With transition-state theory on r2SCAN+rVV10, we obtain for the reaction [C4H10O2Si]H* + Hf(NMe2)4 → [C4H10O2Si]Hf(NMe2)3* + HNMe2 (Hf(NMe2)4 = tetrakis(dimethylamido)hafnium) at a full inhibitor layer of butyltrihydroxysilane (bound by Si(nBu)(OH)3 + H* → SiC4H11O2* + H2O; 2.8 per nm²), less one molecule per cell, on a-SiO₂ slab with 4.1 surface OH per nm² (1.45 nm² slab cell, gas phase at 10 Pa) (remark: not checked against measurements; from a constrained structure, not a true saddle; one patch of a glass that a learned potential made; the slab has a lower form; with estimated vibrations) a base-10 logarithm of the Arrhenius A factor for reaction from the adsorbed precursor state in s⁻¹ at 250 °C of 13.1 and a lg(k/s⁻¹) for the reaction starting from the adsorbed state, 250 °C of 12.6.
Calculations on the reaction [C4H9S]* + Hf(OtBu)4 → OtBu* + [C4H9S]Hf(OtBu)3 (Hf(OtBu)4 = tetrakis(tert-butoxo)hafnium) at a full inhibitor layer of butanethiol (bound by BuSH → C4H9S* + ½ H2; 5.7 per nm²) on clean Ru(0001) (1.57 nm² slab cell, gas phase at 10 Pa) with transition-state theory on r2SCAN+rVV10 (remark: not checked against measurements; a surface atom is drawn up, over an unknown barrier; an inhibitor lifts off the surface, over an unknown barrier; from a constrained structure, not a true saddle; with estimated vibrations) yield a base-10 logarithm of the Arrhenius A factor for reaction from the adsorbed precursor state in s⁻¹ at 250 °C of 11.8 and a lg(k/s⁻¹) for the reaction starting from the adsorbed state, 250 °C of -66.4.
With transition-state theory on r2SCAN+rVV10, we obtain for the reaction N-H* + MoO2Cl2 → N-MoO2Cl* + HCl at a full inhibitor layer of CF3C2H4SH (bound by CF3C2H4SH + NH2* → C3H4SF3* + NH3; 3.4 per nm²) on amorphous Si₃N₄ surface with 4.3 NH₂ nm⁻² and 4.3 NH nm⁻² (1.16 nm² slab cell, gas phase at 10 Pa) (remark: not checked against measurements; an unconfirmed saddle; its edge-sharing tetrahedra may be unusually reactive; one patch of a glass that a learned potential made; the slab has a lower form; with estimated vibrations) a base-10 logarithm of the Arrhenius A factor for reaction from the adsorbed precursor state in s⁻¹ at 400 °C of 12.4 and a lg(k/s⁻¹) for the reaction starting from the adsorbed state, 400 °C of 1.6.
With transition-state theory on r2SCAN+rVV10, we obtain for the reaction MoO2Cl2 → MoO2Cl* + Cl* at a full inhibitor layer of butylphosphonic acid (bound by BuPO3H2 → PC4H10O3* + ½ H2; 5.4 per nm²) on clean Cu(111) (1.48 nm² slab cell, gas phase at 10 Pa) (remark: not checked against measurements; from a constrained structure, not a true saddle; includes a rearrangement of the surface; the inhibitors move aside, over an unknown barrier; the top may be a constrained point on the way into the layer; with estimated vibrations) a base-10 logarithm of the Arrhenius A factor for reaction from the adsorbed precursor state in s⁻¹ at 400 °C of 13.3 and a lg(k/s⁻¹) for the reaction starting from the adsorbed state, 400 °C of -1.3.
Calculations on the reaction Ru(dmbd)(CO)3 → Ru(CO)3* + dmbd* (Ru(dmbd)(CO)3 = tricarbonyl(2,3-dimethylbutadiene)ruthenium) at a full inhibitor layer of butylphosphonic acid (bound by BuPO3H2 → PC4H10O3* + ½ H2; 5.6 per nm²), less one molecule per cell, on bare TiN(100) (1.78 nm² cell, gas at 10 Pa) with transition-state theory on r2SCAN+rVV10 (remark: not checked against measurements; a surface atom is drawn up, over an unknown barrier; from a constrained structure, not a true saddle; its electronic state is in doubt; the top may be a constrained point on the way into the layer; with estimated vibrations) yield a base-10 logarithm of the Arrhenius A factor for reaction from the adsorbed precursor state in s⁻¹ at 250 °C of 11.8 and a lg(k/s⁻¹) for the reaction starting from the adsorbed state, 250 °C of -65.8.
Calculations on the reaction [C4H12NSi]* + Mo(NtBu)2(NMe2)2 → NMe2* + [C4H12NSi]Mo(NtBu)2(NMe2)* (Mo(NtBu)2(NMe2)2 = bis(tert-butylimido)bis(dimethylamido)molybdenum) at a full inhibitor layer of bis(dimethylamino)dimethylsilane (bound by SiMe2(NMe2)2 → SiC4H12N* + C2H6N*; 1.3 per nm²) on clean W(110) (1.48 nm² slab cell, gas phase at 10 Pa) with transition-state theory on r2SCAN+rVV10 (remark: not checked against measurements; a higher saddle may lie on the way; with estimated vibrations) yield a base-10 logarithm of the Arrhenius A factor for reaction from the adsorbed precursor state in s⁻¹ at 250 °C of 9.3 and a lg(k/s⁻¹) for the reaction starting from the adsorbed state, 250 °C of -22.8.
With transition-state theory on r2SCAN+rVV10, we obtain for the reaction Si-H* + Ru(EtCp)2 → Si-Ru(EtCp)* + EtCpH (Ru(EtCp)2 = bis(ethylcyclopentadienyl)ruthenium) at a full inhibitor layer of (dimethylamino)trimethylsilane (bound by SiMe3(NMe2) + H* → SiC3H9* + C2H7N; 3.4 per nm²) on (2×1)-reconstructed Si(100) with each dimer capped by one OH and one H (OH groups all on the same side of the row) (1.18 nm² slab cell, gas phase at 10 Pa) (remark: not checked against measurements; crowded by its periodic images; from a constrained structure, not a true saddle; with estimated vibrations) a base-10 logarithm of the Arrhenius A factor for reaction from the adsorbed precursor state in s⁻¹ at 250 °C of 11.1 and a lg(k/s⁻¹) for the reaction starting from the adsorbed state, 250 °C of -63.9.
With transition-state theory on r2SCAN+rVV10, we obtain for the reaction O-H* + Hf(MeCp)2Me(OMe) → O-Hf(MeCp)2(OMe)* + CH4 (Hf(MeCp)2Me(OMe) = methoxo(methyl)bis(methylcyclopentadienyl)hafnium) at a full inhibitor layer of bis(dimethylamino)dimethylsilane (bound by SiMe2(NMe2)2 + H* → SiC4H12N* + C2H7N; 1.7 per nm²), less one molecule per cell, on amorphous HfO2 with 6.7 OH per nm² (1.19 nm² cell, gas at 10 Pa) (remark: not checked against measurements; a spectator ligand has slipped on or left its metal; one patch of a glass that a learned potential made; with estimated vibrations) a base-10 logarithm of the Arrhenius A factor for reaction from the adsorbed precursor state in s⁻¹ at 250 °C of 10.1 and a lg(k/s⁻¹) for the reaction starting from the adsorbed state, 250 °C of -5.1.
With transition-state theory on r2SCAN+rVV10, we obtain for the reaction O-H* + MoO2Cl2 → O-MoO2Cl* + HCl at a full inhibitor layer of acetic acid (bound by AcOH + OH* → C2H3O2* + H2O; 5.4 per nm²) on amorphous Al2O3 with 7.2 OH per nm² (1.11 nm² cell, gas at 10 Pa) (remark: not checked against measurements; one patch of a glass that a learned potential made; the reference layer relaxed to a lower form; the slab has a lower form; with estimated vibrations) a base-10 logarithm of the Arrhenius A factor for reaction from the adsorbed precursor state in s⁻¹ at 400 °C of 13.2.
With transition-state theory on r2SCAN+rVV10, we obtain for the reaction MoO2Cl2 → MoOCl2* + O* at a full inhibitor layer of ethanol (bound by EtOH → C2H5O* + ½ H2; 5.9 per nm²) on clean Mo(110) (1.54 nm² slab cell, gas phase at 10 Pa) (remark: not checked against measurements; from a constrained structure, not a true saddle; the adsorbed precursor is ionized, so this holds only at about one per cell; the inhibitors move aside, over an unknown barrier; the rate leaves out the wait in a deeper state, so may be far too fast; the top may be a constrained point on the way into the layer; with estimated vibrations) a base-10 logarithm of the Arrhenius A factor for reaction from the adsorbed precursor state in s⁻¹ at 400 °C of 12.2 and a lg(k/s⁻¹) for the reaction starting from the adsorbed state, 400 °C of 9.5.
Calculations on the reaction O-[C3H9Si]* + Ru(EtCp)2 → O-Ru(EtCp)* + [C3H9Si]EtCp (Ru(EtCp)2 = bis(ethylcyclopentadienyl)ruthenium) at a full inhibitor layer of (dimethylamino)trimethylsilane (bound by SiMe3(NMe2) + H* → SiC3H9* + C2H7N; 3.4 per nm²), less one molecule per cell, on a-InGaZnO₄ slab with 6.9 surface OH per nm² (1.16 nm² slab cell, gas phase at 10 Pa) with transition-state theory on r2SCAN+rVV10 (remark: not checked against measurements; from a constrained structure, not a true saddle; one patch of a glass that a learned potential made; the slab has a lower form; with estimated vibrations) yield a base-10 logarithm of the Arrhenius A factor for reaction from the adsorbed precursor state in s⁻¹ at 250 °C of 12.7 and a lg(k/s⁻¹) for the reaction starting from the adsorbed state, 250 °C of -44.5.
With transition-state theory on r2SCAN+rVV10, we obtain for the reaction [C2H3O2]* + Ru(EtCp)2 → EtCp* + [C2H3O2]Ru(EtCp)* (Ru(EtCp)2 = bis(ethylcyclopentadienyl)ruthenium) at a full inhibitor layer of acetic acid (bound by AcOH + OH* → C2H3O2* + H2O; 5.6 per nm²), less one molecule per cell, on Cu2O(100) with 5.6 bridging OH per nm² (a model of copper's native oxide) (1.43 nm² cell, gas at 10 Pa) (remark: not checked against measurements; from a constrained structure, not a true saddle; the constraint may raise the top; with estimated vibrations) a base-10 logarithm of the Arrhenius A factor for reaction from the adsorbed precursor state in s⁻¹ at 250 °C of 12.8 and a lg(k/s⁻¹) for the reaction starting from the adsorbed state, 250 °C of -18.4.
With transition-state theory on r2SCAN+rVV10, we obtain for the reaction MoCl5 → MoCl4* + Cl* at a full inhibitor layer of acetic acid (bound by AcOH → C2H3O2* + ½ H2; 7.2 per nm²), less one molecule per cell, on clean Pt(111) (1.67 nm² slab cell, gas phase at 10 Pa) (remark: not checked against measurements; each molecule is taken to wait as the bound ion; the adsorbed precursor is ionized, so this holds only at about one per cell; the inhibitors move aside, over an unknown barrier; with estimated vibrations) a base-10 logarithm of the Arrhenius A factor for reaction from the adsorbed precursor state in s⁻¹ at 400 °C of 11.9 and a lg(k/s⁻¹) for the reaction starting from the adsorbed state, 400 °C of 1.3.
Calculations on the reaction Ru(tmm)(CO)3 → Ru(tmm)(CO)2* + CO (Ru(tmm)(CO)3 = tricarbonyl(trimethylenemethane)ruthenium) on a-TiO₂ slab with 4.1 surface OH per nm² (1.46 nm² slab cell, gas phase at 10 Pa) with transition-state theory on r2SCAN+rVV10 (remark: this method missed its lab check on sticking probabilities; a lower path may exist; one patch of a glass that a learned potential made; with estimated vibrations) yield a base-10 logarithm of the Arrhenius A factor for reaction from the adsorbed precursor state in s⁻¹ at 250 °C of 12.4 and a lg(k/s⁻¹) for the reaction starting from the adsorbed state, 250 °C of -4.8.
With transition-state theory on r2SCAN+rVV10, we obtain for the reaction BuPO3H2 → O2P(OH)Bu* + H* (by O-H scission, on the surface's metal atoms; BuPO3H2 = butylphosphonic acid) on bare cubic TaN(100), distorted (1.54 nm² slab cell, gas phase at 10 Pa) (remark: this method missed its lab check on sticking probabilities; a structure isn't fully relaxed; the adsorbed molecule has all but reacted; the ideal slab's distortion is peculiar to this cell; with estimated vibrations) a base-10 logarithm of the Arrhenius A factor for reaction from the adsorbed precursor state in s⁻¹ at 250 °C of 13.7 and a lg(k/s⁻¹) for the reaction starting from the adsorbed state, 250 °C of 5.4.
With transition-state theory on r2SCAN+rVV10, we obtain for the reaction N-H* + Si3H8 → N-SiH(SiH3)2* + H2 on amorphous Si2N2O with 1.7 NH2, 3.4 OH and 3.4 NH per nm² (1.18 nm² cell, gas at 10 Pa) (remark: this method missed its lab check on sticking probabilities; its edge-sharing tetrahedra may be unusually reactive; one patch of a glass that a learned potential made; the slab has a lower form; with estimated vibrations) a base-10 logarithm of the Arrhenius A factor for reaction from the adsorbed precursor state in s⁻¹ at 250 °C of 11.7 and a lg(k/s⁻¹) for the reaction starting from the adsorbed state, 250 °C of -3.7.